- Mg2SiSeS3 (P1, No. 1): HSE (remark: doubtful) m_h* (harmonic average over directions) 1.276 m₀
- VCu3 (Pm-3m, No. 221): HSE density of electronic states g(E) within roughly 0.2 eV on either side of the Fermi level 0.223 states/eV per atom, spin polarisation of the electronic states near the Fermi level -13.03 %, largest atomic spin magnetic moment 2.716 Bohr magnetons
- NbAl5 (P6322): r²SCAN phonon-limited basal-plane resistivity at room temperature 68.82 uOhm cm, phonon-limited electrical resistivity ρ_c at room temperature 50.68 uOhm cm, total EPC strength λ 0.842, electronic mean free path at room temperature 3.547 nm
- elemental sulfur (S) (C2221, No. 20), under biaxial strain of +1.5% in the (001) plane: r2SCAN+D3(BJ) computed direct gap E_g,dir 2.111 eV
- Sr2Ca2Ru4SiGe3 (I4mm, No. 107), under biaxial strain of +2.4% in the (001) plane, other dimensions fixed: r²SCAN lowest zone-centre optic mode frequency (negative when imaginary) 96.16 cm⁻¹
- KMg2Cd2As3 (R-3m, No. 166): SevenNet-l3i5 (machine-learned potential) E_f -0.47 eV/atom
- HfPt3B (Pm-3m, No. 221), cell parameters taken from HfRh3B: HSE computed E_gap 0.00 eV
- MoRuP (P-62m): r2SCAN+rVV10 (remark: doubtful: the average over energy may be far from the value at the Fermi level itself, and can even change the other way) density of electronic states g(E) within roughly 0.2 eV on either side of the Fermi level 0.912 states/eV per atom
- BaRh (P63/mmc, No. 194): r²SCAN density 6.661 g/cm^3, average nearest-neighbor distance 2.875 Å, unit cell dimension a 5.318 Å, length of lattice vector c 4.891 Å, ⟨d_NN⟩ (Rh site, 2-fold coordination) 2.446 Å
- CdHg5Te6 (P3m1, No. 156), [0001] axis strained by +1.6%, remaining dimensions unchanged: HSE strain energy 1.819 meV/atom, applied uniaxial stress (σ > 0 for tension) 1.037 GPa
- In4BAs2PSb2 (Cm, No. 8): GGA-PBEsol v_L (polycrystal) 4.200 km s⁻¹, transverse elastic wave velocity in the polycrystal 2.308 km s⁻¹, θ_D from the mean sound velocity 257.3 K
- Pb6CdSe7 (I4/mmm, No. 139), under biaxial strain of +1% in the (110) plane, other dimensions fixed: HSE computed E_gap 1.02 eV